- calcium zinc nitride Ca₂ZnN₂ (I4/mmm, #139): r2SCAN with spin–orbit coupling (remark: The undoped crystal's own electrons and holes change the coefficient by 10 μV/K or more up to 10¹⁹ per cm³ at 900 K, and the second set's often at heavier doping and lower temperature too. Those values hang on the gap, and on giving electrons and holes the same relaxation time. r2SCAN usually makes a gap too narrow. HSE06 gives these bands a gap of 1.63 eV) undoped Seebeck coefficient (600 K) 20 μV/K, undoped Seebeck coefficient (900 K) 9 μV/K